r2SCAN ΔSCF predicts that a Ga atom (neighbours O at 1.86, 1.91, 1.98, 2.00 and 2.14 Å; nearest metal Ga at 2.81 Å; 3.72 Å from the defect) at an O vacancy (charge +2; the missing O was bonded to 1 In and 2 Ga; nearest metals Ga at 1.8 Å, In at 2.1 Å, Ga at 2.6 Å, Ga at 3.2 Å and In at 3.3 Å) in amorphous In-Ga-O with In:Ga = 1:2 (remark: not checked against measurements; a learned potential made the glass; includes a lasting rearrangement of the glass; without the cell's charged background, about 0.2 eV higher per unit of positive charge) has a Ga 2p binding energy relative to the average for gallium in the defect-free film of 0.68 eV. HSE06 ΔSCF on r2SCAN geometries predicts that a Ga atom (neighbours O at 1.81, 1.83, 1.83 and 1.89 Å; nearest metal Ga at 3.04 Å) in In-Ga-Zn oxide (amorphous, 1:2:1 metal atomic ratio) (pristine structure from quench run 6) (remark: not checked against measurements; a learned potential made the glass) has a Ga 2p binding energy relative to the average for gallium in the defect-free film of 0.22 eV. r2SCAN ΔSCF on HSE06 geometries predicts that a Ga atom (bonded to 2 N at 1.95 to 1.98 Å and 1 Si at 2.44 Å; 2.3 Å from the defect's centre; 0.3 Å into the GaN from the interface at the Ga face (0001) of GaN) at an N vacancy (charge +1; 1.3 Å into the GaN from the interface at the Ga face (0001) of GaN) in a stack of SiO2 on the polar faces of GaN (remark: atoms' shifts narrowly missed their lab check; one small model of the interface; atoms move off their sites) has a Ga 2p core-level shift (CLS) referenced to the same atom in the defect-free cell of 0.96 eV. LAK ΔSCF on r2SCAN geometries gives a Ga atom (neighbours O at 1.87, 1.87 and 1.88 Å; H at 1.58 Å; nearest metal Ga at 3.04 Å; 1.58 Å from the defect) at an O vacancy holding one H (charge +1; as H on metal; the missing O was bonded to 2 Ga and 1 Zn; nearest metals Ga at 1.7 Å, Zn at 2.2 Å, Ga at 2.2 Å, Zn at 2.8 Å and Ga at 3.2 Å) in In-Ga-Zn oxide (amorphous, 2:3:1 metal atomic ratio) (remark: not checked against measurements; a learned potential made the glass; includes a lasting rearrangement of the glass; without the cell's charged background, about 0.2 eV higher per unit of positive charge) a Ga 2p binding energy relative to the average for gallium in the defect-free film of 0.21 eV. r2SCAN ΔSCF gives Ga on As's site next to a vacancy of As in zinc-blende GaAs in F-43m (charge -1, atom: Ga with 4 Ga at 2.34 to 2.42 Å, part of the defect) (remark: such values missed their lab check, which had only other elements; one k-point can split like atoms by about 0.3 eV) a Ga 2p binding energy shift with respect to the pristine bulk of -1.80 eV, an initial-state component of the gallium 2p XPS chemical shift, referenced to the defect-free host of -1.41 eV and a final-state contribution to the Ga 2p core-level shift relative to the perfect crystal of -0.39 eV. LAK ΔSCF on r2SCAN geometries gives a Ga atom (neighbours O at 1.90, 1.93, 1.94 and 2.06 Å; H at 1.57 Å; nearest metal Ga at 3.04 Å; 1.57 Å from the defect) at an O vacancy holding one H (charge -1; as H on metal; the missing O was bonded to 1 In and 2 Ga; nearest metals In at 1.5 Å, Ga at 2.1 Å, Ga at 2.1 Å, In at 3.2 Å and Ga at 3.4 Å) in amorphous In-Ga-O with In:Ga = 2:1 (remark: not checked against measurements; a learned potential made the glass; the structure isn't a minimum in HSE06; it may ionize in a larger cell; metals trap two of the electrons, and in HSE06 such forms are almost never as stable as charge +1; without the cell's charged background, about 0.2 eV higher per unit of positive charge) a Ga 2p binding energy relative to the average for gallium in the defect-free film of -0.40 eV. r2SCAN ΔSCF on HSE06 geometries gives a Ga atom (bonded to 3 N at 1.96 to 2.00 Å; 1.9 Å from the defect's centre; 3.5 Å into the Al0.25Ga0.75N from the interface at the N face (000-1) of GaN) at an N vacancy (charge 0; spin moment 1 μB; 4.1 Å into the Al0.25Ga0.75N from the interface at the N face (000-1) of GaN) in a stack of pseudomorphic Al0.25Ga0.75N on GaN(0001) (remark: atoms' shifts narrowly missed their lab check; one small model of the interface; the alloy is an ordered stand-in; the mean of any spin-split line; includes this model's interface dipole) a Ga 2p XPS peak shift towards higher binding energy from the mean peak position inside defect-free GaN of -0.24 eV. LAK ΔSCF on r2SCAN geometries predicts that a Ga atom (neighbours O at 1.83, 1.85 and 1.95 Å; H at 1.52 Å; nearest metal Ga at 2.72 Å; 1.52 Å from the defect) at an O vacancy holding two H (charge 0; as two H on metals; the missing O was bonded to 3 Ga; nearest metals Ga at 1.8 Å, Ga at 2.1 Å, Ga at 2.2 Å, Zn at 3.4 Å and Ga at 3.5 Å) in amorphous Ga-Zn oxide (Ga:Zn = 2:1) (remark: not checked against measurements; a learned potential made the glass) has a Ga 2p binding energy relative to the average for gallium in the defect-free film of -0.44 eV. HSE06 ΔSCF on r2SCAN geometries predicts that a Ga atom (neighbours O at 1.83, 1.85, 1.87 and 1.90 Å; nearest metal In at 3.11 Å; 2.25 Å from the defect) at interstitial H (charge +1; as a hydroxyl; nearest metals Ga at 2.2 Å, Ga at 2.4 Å, Zn at 2.5 Å, In at 3.0 Å and In at 3.0 Å) in In-Ga-Zn oxide (amorphous, 3:2:1 metal atomic ratio) (remark: not checked against measurements; a learned potential made the glass; without the cell's charged background, about 0.2 eV higher per unit of positive charge) has a Ga 2p binding energy relative to the average for gallium in the defect-free film of 0.68 eV. r2SCAN ΔSCF on HSE06 geometries gives a Ga atom (bonded to 4 N at 1.91 to 2.05 Å; 3.2 Å from the defect's centre; 4.3 Å into the GaN from the interface at the N face (000-1) of GaN) at a Ga vacancy (charge +3; 4.2 Å into the GaN from the interface at the N face (000-1) of GaN) in a stack of Al₂O₃ on (0001) GaN (remark: atoms' shifts narrowly missed their lab check; one small model of the interface; the glass has partly ordered; atoms move off their sites; not converged with the cell's size) a Ga 2p XPS peak shift towards higher binding energy from the mean peak position inside defect-free GaN of 0.83 eV. r2SCAN ΔSCF gives a random atom in amorphous In-Ga oxide (In:Ga = 1:5) (defect-free) (remark: not checked against measurements; a learned potential made the glass) a mean Ga 2p core-level binding-energy shift over 16 sites (relative to the Ga mean in the defect-free film) of -0.02 eV, a shift in Ga 2p core-electron binding energy (ΔCEBE) from the Ga average of the film without defects, minimum of 16 sites of -0.51 eV, a highest Ga 2p core-level shift among 16 sites, relative to the mean Ga 2p binding energy of the defect-free film of 0.30 eV, a 1σ width of the Ga 2p core-level shift (CLS) distribution for 16 sites of 0.22 eV, an average Ga 2p chemical shift for gallium bonded to 4 O (7 sites, relative to the mean gallium binding energy in the defect-free film) of 0.05 eV and an average Ga 2p chemical shift for gallium bonded to 5 O (8 sites, relative to the mean gallium binding energy in the defect-free film) of -0.13 eV. LAK ΔSCF on r2SCAN geometries predicts that a Ga atom (neighbours O at 1.80, 1.82, 1.82 and 1.88 Å; nearest metal Ga at 2.89 Å; 2.51 Å from the defect) at interstitial H (charge +1; as a hydroxyl; nearest metals Ga at 2.5 Å, Ga at 2.5 Å, Ga at 2.8 Å, Ga at 2.9 Å and Ga at 3.2 Å) in Ga₂O₃ in the amorphous state (remark: not checked against measurements; a learned potential made the glass; includes a lasting rearrangement of the glass; without the cell's charged background, about 0.2 eV higher per unit of positive charge) has a Ga 2p binding energy relative to the average for gallium in the defect-free film of 0.46 eV. HSE06 ΔSCF gives a Ga atom (bonded to 5 O at 1.86 to 2.02 Å; 2.4 Å from the defect's centre; at the interface) at an O vacancy (charge +2; 0.8 Å into the β-Ga2O3 from the interface) in a stack of β-Ga₂O₃(2̄01) capped with amorphous Al₂O₃ (remark: atoms' shifts narrowly missed their lab check; one small model of the interface; the glass has partly ordered; includes a wider rearrangement of the stack) an E_B shift of Ga 2p referenced to the mean line in β-Ga₂O₃ without the defect of 1.13 eV. LAK ΔSCF on r2SCAN geometries predicts that a Ga atom (with a share of the trapped electrons; neighbours O at 1.83, 1.90 and 1.91 Å; nearest metal Ga at 2.48 Å; 1.43 Å from the defect) at an O vacancy (charge 0; the missing O was bonded to 3 Ga; nearest metals Ga at 1.4 Å, Ga at 1.7 Å, Ga at 2.4 Å, Zn at 3.4 Å and Zn at 3.7 Å) in amorphous Ga-Zn-O with Ga:Zn = 1:2 (remark: not checked against measurements; a learned potential made the glass; includes a lasting rearrangement of the glass) has a Ga 2p binding energy relative to the average for gallium in the defect-free film of -0.22 eV. r2SCAN ΔSCF gives a Ga atom (neighbours O at 1.82, 1.86, 1.90 and 1.94 Å; nearest metal Ga at 2.94 Å; 2.2 Å from the defect) at an O vacancy (charge +2; the missing O was bonded to 3 Ga; nearest metals Ga at 2.2 Å, Ga at 2.3 Å, Ga at 2.4 Å, Ga at 2.9 Å and Ga at 3.3 Å) in amorphous Ga-Zn-O with Ga:Zn = 5:1 (remark: not checked against measurements; a learned potential made the glass; without the cell's charged background, about 0.2 eV higher per unit of positive charge) a Ga 2p binding energy relative to the average for gallium in the defect-free film of 0.52 eV. PBEsol ΔSCF on HSE06 geometries predicts that a Ga atom (bonded to 3 O at 1.83 to 1.90 Å and 1 N at 1.91 Å; bonded to the added N; 0.4 Å into the amorphous In3GaZn2O8 from the interface) at an O vacancy with added NH (charge 0; 1.1 Å into the amorphous In3GaZn2O8 from the interface) in a stack of amorphous Al2O3 on amorphous In3GaZn2O8 (remark: atoms' shifts narrowly missed their lab check; one small model of the interface) has a Ga 2p chemical shift from the average binding energy in the bulk-like region of the amorphous In₃GaZn₂O₈ in the absence of the defect of -0.24 eV, a Ga 2p initial-state shift with respect to the average binding energy in the interior of the amorphous In₃GaZn₂O₈ without the defect of -0.29 eV and a final-state term in ΔE_B(Ga 2p), taking the interior mean of the defect-free amorphous In₃GaZn₂O₈ as zero of 0.05 eV. r2SCAN ΔSCF predicts that a pair made of a substitutional Ga impurity at the Zr site and a substitutional Ga impurity at the Zr site in monoclinic zirconia in P2₁/c, No. 14 (charge 0, atom: Ga with 5 O at 1.88 to 2.35 Å, part of the defect) (remark: such values missed their lab check, which had only other elements) has a Ga 2p binding energy minus that of gallium substituting for zirconium in charge state -1 of 0.45 eV, an initial-state Ga 2p binding-energy shift with respect to the Ga_Zr defect with charge -1 of 0.42 eV and a final-state contribution to the Ga 2p core-level shift relative to Ga on the Zr site in charge state -1 of 0.03 eV.